| Compound | Symmetry | Theory | Quadrupole coupling size (Sb) [MHz] | Highest NQR line (Sb) [MHz] |
|---|---|---|---|---|
| Ba₂Pd₄Ge₃Sb | #115 | DFT-r2SCAN | 281 | 84.3 |